DFT results

| Crystal | Symmetry | System | Theory | Remark | Highest zone-center phonon [cm-1] |
|---|---|---|---|---|---|
| ZnHgS₂ | Pmn2₁ | ε_biax = -0.75% in the (001) plane | PET-OMAD-S (machine-learned potential) | without LO-TO splitting | 329 |
| CdHg₃ZnS₅ | Imm2 | pressurized to 2 GPa | DFT-PBEsol | without LO-TO splitting | 299 |